DFT results

YNbO4 (I41/amd, no. 141) (on the lattice of YVO4) was studied in r²SCANh, where its theoretical Eg (direct) equals 5.635 eV. Experimentally, unstrained YNbO4 (C2/c) has a band gap of 4.1 eV.
Mg2Al2S3Te2 (P-3m1, no. 164) (-0.8% biaxial strain in the (0001) plane) was studied in M06, where its theoretical Eg (direct) equals 4.386 eV.